According to HSE, Cu2CdSiSSe3 (space group Cm) has a volume of 21.8 Å³/atom.
According to HSE, NbCr2Se2S4 (space group Cm) has a theoretical band gap of 0.00 eV.
At the GGA-PBEsol level, the (100) surface of BaAu2BiSb (space group P4/nmm) (slab thickness = 7.4 Å) shows a density of states within about 0.2 eV of the Fermi level of 0.398 states/eV per atom.
At the r²SCAN level, CrCuMn2O4F4 (space group Immm) (remark: doubtful: it includes the strain energy of another functional's geometry) shows an energy of formation of -2.14 eV/atom.